Crystal	Case	Method	Remark	Result
a-SiOCN (11 at.% H, Si40O40N18C10H14 supercell)	reaction Si-N + HBr → Si-Br + H-N of one molecule with one Si-N bond, one selected typical bond of 1.74 Å, first shell of 3 O + 1 N around the attacked Si and 1 H + 2 Si around the departing N, where the angles to the bond are 107° and 139°	r2SCAN+rVV10	this method missed its lab check on reaction energies; the glass is a bond-switching model; the attacked bond doesn't fully break	ΔrE relative to the infinitely separated molecule and glass, negative if exoergic 1.01 eV
splitting of chemisorbed CH2CH into adsorbed CH2C and a hydrogen adatom on Al-terminated NiAl(100)	-	rev-vdW-DF2	not checked against measurements	ΔE_rxn (species adsorbed separately) 0.22 eV
TiF4* → TiF3* + F* on Si/Ti-terminated Ti5Si3(0001)	-	RPBE//rev-vdW-DF2	this method puts whole depositions too far uphill; the program warned about an electronic state	ΔE_rxn (species adsorbed separately) -1.15 eV
Al(C2H5)2Cl(ads) → Al(C2H5)Cl(ads) + C2H5(ads) on Al/Cu-terminated θ CuAl2(101)	-	r2SCAN+rVV10//rev-vdW-DF2	this method puts whole depositions too far uphill	ΔE_rxn (species adsorbed separately) -0.03 eV
β-Ga2O3(010) covered by 2.9 terminal F and 8.7 bridging F atoms per nm²	etch step *GaF3 + HCl(g) → *GaF3-Cl + H (on 1 O), where Cl is shared with Ga (HCl splitting its H-Cl bond), simulation cell of 1.37 nm²	HSE06-D3(BJ)//r2SCAN+rVV10	not checked against measurements; other bonds change too; the product isn't quite the equation's; the surface is metastable, as it has a lower form	energy change on forming the product from the separated reactants -0.95 eV
splitting of chemisorbed Al(CH2CHCH2)Cl into adsorbed Al(CH2CHCH2) and a chlorine adatom on Al-terminated Ni2Al3(10-11)	-	r2SCAN+rVV10//rev-vdW-DF2	this method puts whole depositions too far uphill	ΔE_rxn (species adsorbed separately) 0.06 eV
the reaction CH3CH2OH* → CH3CH2O* + H* on Mo(110) precovered with 4.5 N(CH3)2 per nm²	1.12 nm² cell	rev-vdW-DF2	not checked against measurements; the layer rearranges into a higher form than its reference, and a lower one may exist	ΔE_rxn (species adsorbed separately) -1.60 eV
OH-terminated amorphous SiO2 (4.1 OH nm⁻²)	reaction O-H* + O-Nb(OEt)4* → (O)2Nb(OEt)3* + EtOH (later ligand exchange; following O-H* + Nb(OEt)5 → O-Nb(OEt)4* + EtOH; the grafted Nb is bonded to one O and one OH of the surface), in-plane supercell area of 1.45 nm²	r2SCAN+rVV10	not checked against measurements; one patch of a glass that a learned potential made	energy of reaction including desorption of the gaseous product 0.85 eV; energy of reaction to the separated products at the best site found 0.67 eV; ΔEr to the adsorbed state, before desorption -0.57 eV; energy of desorption of the volatile reaction product 1.42 eV
the reaction Al(CH3)3* → Al(CH3)2* + CH3* on Al/Co-terminated CoAl(110) precovered with 6.6 Cl per nm²	0.91 nm² cell	r2SCAN+rVV10//rev-vdW-DF2	this method puts whole depositions too far uphill; the slab's lower magnetic state isn't used	ΔE_rxn (species adsorbed separately) -0.78 eV
reaction H2O* + O* → 2 OH* on Ru/Si-terminated CsCl-type RuSi(110) precovered with 14.4 Si per nm²	in-plane cell area 0.97 nm²	RPBE//rev-vdW-DF2	not checked against measurements; the surface itself rearranges; an adsorbed state may be short-lived	ΔE_rxn (species adsorbed separately) -0.56 eV
decomposition step of surface-bound cyclic CCHCHCHCHCH to cyclic CCCHCHCHCH plus adsorbed H on Rh(100)	-	rev-vdW-DF2	not checked against measurements	ΔE_rxn (species adsorbed separately) -0.05 eV
the reaction H2* → 2 H* on Si-terminated NiSi2(111) precovered with 15.6 Si per nm²	1.15 nm² cell	optB88-vdW//rev-vdW-DF2	not checked against measurements	ΔE_rxn (species adsorbed separately) -0.28 eV